DFT results

According to r²SCAN+rVV10, initially bare Ag(111), after adsorbing 13.9 Cl per nm² (0.86 nm² cell) (remark: a rebuilt layer, which a real surface needn't reach; from a provisional projection) has a pre-modification mean ICOHP of intact back bonds to Ag for lifted surface Ag coordinated by 4 added Cl of -0.67 eV and a ⟨ICOHP⟩ of intact backbonds to Ag after modification (lifted surface Ag bound to 4 added Cl) of -0.30 eV.